GePt3Ru3Si2 (P-62m, No. 189) by DFT (PBEsol) -> volume 14.2 Å³/atom
TiPtSSe3 (P3m1) by r²SCAN+SOC -> DOS within ~0.2 eV of E_F 0.228 states/eV per atom
Ta3W (P4/mmm, No. 123) by DFT (PBEsol) -> bulk modulus 235 GPa
CdHgS2 (Pmn21), on the lattice of CdHgSe2 by HISS+SOC -> computed bandgap energy 1.29 eV
CuGa2Zr (P4/mmm, No. 123), under an applied pressure of 1.5 GPa by r2SCAN meta-GGA -> DOS within ~0.2 eV of E_F 0.327 states/eV per atom, Fermi velocity averaged over the Fermi surface 6.415 10⁵ m/s
rhombohedral BaBiO3 (R-3) by HSE06 hybrid DFT (remark: doubtful: the cell's symmetry or starting geometry may have kept it from a lower structure) -> computed minimum direct band gap 2.088 eV
BaCaClP (R3m, No. 160) by r2SCAN meta-GGA -> cell length a 4.417 Å, unit cell dimension c 21.59 Å, volumetric mass density 3.329 g/cc, ⟨d_NN⟩ 3.017 Å
Cd2Se3Zn (Cc, No. 9) by SevenNet-0 (machine-learned potential) (remark: without LO-TO splitting) -> highest phonon wavenumber at q = 0 (without LO–TO splitting) 191 1/cm
alpha-Ta2C (P-3m1) by r2SCAN meta-GGA -> formation energy -0.73 eV per atom [experiment: formation enthalpy -47.2 kcal/mol (298 K)]
KNaYScTe4 (P2/m) by TASK -> computed bandgap energy 1.83 eV
MoTa3W2 (P2/m, No. 10) by PET-OMat-S (machine-learned potential) (remark: without LO-TO splitting) -> highest phonon wavenumber at q = 0 (without LO–TO splitting) 214 1/cm
CoMnNiPt (P-1, No. 2) by PBEsol+DMFT -> largest persistent d-electron local moment in the paramagnet 3.699 Bohr magnetons, largest equal-time local magnetic moment of any d shell 3.840 Bohr magnetons
Pb4SnTe5 (C2/m, No. 12) by PET-MAD-S 1.6 (machine-learned potential) -> formation energy -0.48 eV per atom
Ba2AlAu (P3m1) by r2SCAN meta-GGA -> formation energy -0.37 eV per atom
Cu3LiTe4Ti (P-43m, No. 215) by DFT (PBEsol) -> lowest zone-centre optic mode frequency (negative when imaginary) 55.26 1/cm
Al4In2N5P (P3m1, No. 156) by BEEF-vdW -> volume 13.9 Å³/atom
IrNiSnTi (I-4m2, No. 119), constrained to the TiIrRhSn lattice by DFT (PBEsol) (remark: doubtful: differences from other cells or methods may come from unequal k-meshes, smearings or other settings) -> lowest zone-centre optic mode frequency (negative when imaginary) 122.5 1/cm
Co2SbSiY (I4mm, No. 107) by rev-vdW-DF2 -> net magnetization 0.18 μ_B/atom
Ag2MgSe4Sn (I-42m, No. 121) by rMS-RPBEl (remark: doubtful: the gap is so narrow that the bands may be inverted) -> electron effective mass 0.07 m_0
PTa (I41md, No. 109), biaxially strained by +1.6% in the (001) plane by MACE-MPA-0 (machine-learned potential) -> lowest zone-centre optic mode frequency (negative when imaginary) 92.97 1/cm
As2ClLuO4 (P4/mmm, No. 123) by r²SCAN+D3(BJ)-ATM -> volume 13.5 Å³/atom
CGe4Si2Sn (Pm, No. 6) by SOGGA11 -> volume 20.0 Å³/atom
As2BaO8Ti (P-3, No. 147) by rMS-RPBEl -> electron effective mass 2.21 m_0
Al3CuLu2 (Cm, No. 8) by DFT (PBEsol) -> room-temperature resistivity 36.3 μΩ cm